{"formula": "hydrogen loss from adsorbed N2H4 (N2H4* → NH2NH* + H*) on the Ir(111) slab carrying 1.2 preadsorbed C5H4Me groups per nm²", "case": "cell cross-section 1.61 nm^2", "xc": "rev-vdW-DF2", "remark": "this method missed its lab check on clean surfaces' barriers", "activation barrier from the adsorbed reactant [eV]": 0.70, "reverse activation barrier from the separately adsorbed products [eV]": 0.92}
{"formula": "the reaction Si2H6* → 2 SiH3* on Si-terminated CoSi2(111)", "xc": "r2SCAN+rVV10//rev-vdW-DF2", "remark": "the same calculation in rev-vdW-DF2 missed its lab check; an adsorbed state has a lower form, perhaps behind a barrier", "activation barrier from the adsorbed reactant [eV]": 0.72}
{"formula": "reaction Ru(CH2CHCHCH2)(PhEt)* → Ru(cyclo[C(CHCH3)CHCHCHCHCH])(CH2CHCHCH2)* + H* on Ru(0001) precovered with 1.3 PhEt per nm²", "case": "1.59 nm² cell, PhEt: ethylbenzene", "xc": "RPBE//rev-vdW-DF2", "remark": "the reactant is unbound in this method, so this means little", "activation barrier from the adsorbed reactant [eV]": 0.71}
{"formula": "reaction Si(CH3)3(N(C(CH3)(NCH3))(CH3))* → Si(CH3)2(N(C(CH3)(NCH3))(CH3))* + CH3* on Cu(111)", "xc": "RPBE//rev-vdW-DF2", "remark": "the reactant is unbound in this method, so this means little", "activation barrier from the adsorbed reactant [eV]": 2.29}
{"formula": "reaction MoCp(CO)2(NO)* → Mo(CO)2(NO)* + (Cp)* on Mo(110) precovered with 1.1 (Cp) per nm²", "case": "cell cross-section 1.75 nm^2", "xc": "r2SCAN+rVV10//rev-vdW-DF2", "remark": "the same calculation in rev-vdW-DF2 missed its lab check on clean surfaces' barriers; it may split as it lands; DFT didn't follow the whole path", "activation barrier from the adsorbed reactant [eV]": 2.80}
{"formula": "reaction Ni(acac)2* → Ni(acac)* + acac* on Ni/Si-terminated NiSi(111)", "case": "acac: acetylacetonate", "xc": "RPBE//rev-vdW-DF2", "remark": "an adsorbed state has a lower form, perhaps behind a barrier; DFT didn't follow the whole path", "activation barrier from the adsorbed reactant [eV]": 0.22}
{"formula": "decomposition of adsorbed Al(N(CH3)2)(acac) to adsorbed Al(acac) and N(CH3)2 fragments on RhAl(110) with Al/Rh termination", "case": "acac: acetylacetonate", "xc": "optB88-vdW//rev-vdW-DF2", "remark": "the same calculation in rev-vdW-DF2 missed its lab check", "activation barrier from the adsorbed reactant [eV]": 1.08}
{"formula": "the reaction SiHCl* → SiCl* + H* on Rh(111)", "xc": "rev-vdW-DF2", "remark": "this method missed its lab check; the saddle is mainly another motion than the bond's breaking", "activation barrier from the adsorbed reactant [eV]": 0.21}